At the DFT-HSE06 level, near-interfacial V_O in an amorphous Al2O3/InGaZn4O7 bilayer, both layers amorphous (0.4 angstroms inside the Al2O3 (amorphous) from interface 2) (remark: one site in one model; a metastable level; the defect moves or rebonds away from this site; this method missed its lab check) shows a (+1/0) charge transition level above the a-InGaZn4O7 VBM of 2.42 eV.